First-principles data

HfZrCoSi2 (C2/m) by DFT-r2SCAN -> average distance d_avg from Co to the 4 nearest atoms 2.298 Å
intermetallic CaPd4Au8 (No. 12), neutral v_Au (10-fold site), 26-atom cell, from the pure elements by DFT-r2SCAN -> E_f 1.06 eV
indium gallium aluminum arsenide In3Ga2AlAs6 (No. 3), Cd_In (site 2 of 2), 1 in 6 by DFT-r2SCAN -> energy of substitution 1.00 eV
ScIn2N3 (P3m1), (11-20) surface, 3.5 Å film by DFT-PBEsol -> CBM depth below vacuum 3.14 eV
strontium tin selenide SrSn2Se3 (No. 26), (010) facet, 11.0 Å film by DFT-HSE06 -> average nearest-neighbor distance 2.760 Å, film thickness (nucleus to nucleus) 10.07 Å, smallest interatomic separation 2.621 Å
rubidium lithium bismuth chloride RbLi2BiCl6 (No. 148), (11-20) facet, 6.6 Å film by DFT-PBEsol (remark: doubtful: the cells may differ in a second way, such as a distortion that only some of them made, so their differences needn't come from the stated change) -> γ_surf 0.16 J m⁻²
Ag5Sn (R32), Pb substituting for Ag (next to 10 Ag and 2 Sn), 1 in 20 by DFT-r2SCAN -> density of electronic states g(E) within roughly 0.4 eV on either side of the Fermi level 0.267 states/eV per atom
cobalt nitride Co8N (No. 225), (111) facet, 4.1 Å film by DFT-r2SCAN -> density of electronic states g(E) within roughly 0.2 eV on either side of the Fermi level 0.826 states/eV per atom, largest local spin magnetic moment μ_spin 2.110 Bohr magnetons